{"compound": "(101) facet of SiO2 (α-cristobalite) terminated by NH2 at an areal density of 4.9 nm⁻²", "system": "band of the free N-H stretch of weakly hydrogen-bonded NH2 bonded to Hf and Si (one mode per cell) at the reacting site after the step N-H* + HfCl4 → N-HfCl3* + HCl, 1.6 nm² cell", "method": "GGA-PBEsol", "remark": "not checked against measurements; one of several forms of this termination; the product may have lower forms; rough, from few k-points", "IR band intensity per simulation cell (sum over both field directions parallel to the surface) [km/mol]": 36}